Calculations on ZrO2 in the P21/c phase with Ce/(total cations) = 12.5% and the dopants filling adjacent cation sheets one at a time perpendicular to the polar cell's a axis (unstrained Zr28Ce4O64 supercell) with DFT (PBEsol) (remark: not checked against measurements) yield an energy relative to the polar Pca21 phase of -35.1 meV per formula unit.
Calculations on non-polar orthorhombic (Pbcn) HfO2 with Ce on 12.5% of the cation sites, with the dopants clustered on neighbouring sites (unstrained Hf28Ce4O64 supercell) with r2SCAN+rVV10 (remark: not checked against measurements) yield an energy relative to the polar Pca21 phase of 62.1 meV per formula unit.
With DFT-LDA, we obtain for Gd-doped antipolar orthorhombic Pbca ZrO2 with 12.5% Gd on the cation sites and 3.12% charge-compensating O vacancies on the O sites (unstressed, disorder represented by a single Zr28Gd4O62 quasirandom cell) (remark: not checked against measurements; a more distorted form of the stress-free polar phase is lower) an energy relative to the polar Pca21 phase of -19.4 meV per formula unit.
Calculations on P42/nmc HfO2 containing 3.12 cation% Ca, compensating O vacancies on 1.56% and further uncompensated O vacancies on 1.56% of the O sites (unstressed, disorder represented by a single Hf31CaO62 quasirandom cell) with HSE06 on r2SCAN+rVV10 geometries (remark: the same calculation in r2SCAN+rVV10 missed its lab check; the tetragonal cell is distorted, and is tetragonal only on average) yield an energy relative to the polar Pca21 phase of 46.0 meV per formula unit.
Calculations on Sn-doped Pbcn HfO2 (18.8 cat.% Sn) (unstressed, disorder represented by a single Hf26Sn6O64 quasirandom cell) with DFT (PBEsol) (remark: not checked against measurements) yield an energy relative to the polar Pca21 phase of -0.6 meV per formula unit.
With r2SCAN meta-GGA, we obtain for m-phase ZrO2 (P21/c) with a titanium content of 6.25% of all cations (unstressed, disorder represented by a single Zr30Ti2O64 quasirandom cell) (remark: not checked against measurements) an energy relative to the polar Pca21 phase of -52.2 meV per formula unit.
Calculations on antipolar Pbca HfO2 co-doped with 12.5% La on the cation sublattice and 6.25% F on the anion sublattice (unstressed, disorder represented by a single Hf28La4O60F4 quasirandom cell) with r2SCAN+rVV10 (remark: not checked against measurements) yield an energy relative to the polar Pca21 phase of -7.8 meV per formula unit.
With r2SCAN+rVV10, we obtain for monoclinic (P21/c) Hf0.5Zr0.5O2 with Y on 6.25% of the cation sites, Gd on 6.25% of the cation sites and compensating vacancies on 3.12% of the O sites (stress-free, one quasi-random Hf14Zr14Y2Gd2O62 cell) (remark: not checked against measurements) an energy relative to the polar Pca21 phase of -14.0 meV per formula unit.